First-principles data

HSE06 run on Ni2MoGe3 (nickel molybdenum germanide) (#26), (010) slab, 8.8 Å film (remark: doubtful: it includes the strain energy of another functional's geometry) finished: surface energy = 2.5 J/m2
HSE12 run on BaIr4Ge6 (barium iridium germanide) (#121) finished: DOS near EF (about ±0.4 eV) = 0.155 states/eV per atom
HSE06 run on Ca4PBr5 (C2/m), (010) surface, 6.2 Å film finished: ⟨dNN⟩ = 2.834 angstrom, geometric slab thickness excluding atomic radii = 6.021 angstrom, shortest interatomic contact = 2.661 angstrom
PET-OMAD-S (machine-learned potential) run on YZn6Ga2 intermetallic (#123), neutral yttrium-site vacancy, 36-atom cell, from the pure elements finished: ΔEf = 3.1 eV
r2SCAN run on Zr2CoNi3Si4 (zirconium cobalt nickel silicide) (#115), neutral nickel-on-cobalt antisite, 40-atom cell, from the pure elements (remark: doubtful) finished: ΔEf = -0.2 eV
EAM (force field) run on PdCu3Au intermetallic (#8) finished: cell volume per atom = 14 Å3/atom
N12 run on Zr5Ga3 intermetallic, (101) slab, about 7 Å thick, with Si for the outermost Ga finished: DOS near EF (about ±0.2 eV) = 1.168 states/eV per atom
r2SCAN run on VRh3 intermetallic (#221), chromium-on-vanadium substitution, 1 in 8 finished: DOS near EF (about ±0.4 eV) = 0.751 states/eV per atom, spin polarization near EF = 12.25 %, largest atomic spin magnetic moment = 2.871 Bohr magnetons
PBEsol run on ZnReF6 (zinc rhenium fluoride) (#148) (remark: doubtful) finished: harmonic mean of the directional hole effective masses = 5.420 mₑ
r2SCAN run on MgHfBi intermetallic (#139), molybdenum-on-hafnium substitution, 1 in 10 finished: DOS near EF (about ±0.4 eV) = 0.403 states/eV per atom
PBEsol run on VFe4Pt5 intermetallic (#123) finished: E_f = -0.3 eV per atom
PBEsol run on ZrAg3S4 (zirconium silver sulfide) (#215), neutral silver-on-zirconium antisite, 32-atom cell, from the pure elements finished: ΔEf = 6.4 eV
HSEsol run on ordered Ba0.75Ca0.25 (11-20) surface (#187), 4.2 Å film (remark: doubtful: a label or description may not fit the structure that was computed) finished: DOS near EF (about ±0.2 eV) = 1.268 states/eV per atom
MS-B86bl run on ScRhGaAl4 intermetallic (#123), neutral rhodium-site vacancy, 28-atom cell finished: DOS near EF (about ±0.4 eV) = 0.326 states/eV per atom
r2SCAN run on Rb2GeCl4Br2 (I4/mmm) finished: length of lattice vector a = 7.233 angstrom, c-axis length = 10.12 angstrom
r²SCAN+rVV10 run on LaPd2GaGe (lanthanum palladium gallium germanide) (#129), (100) slab, 8.6 Å film finished: DOS near EF (about ±0.2 eV) = 0.568 states/eV per atom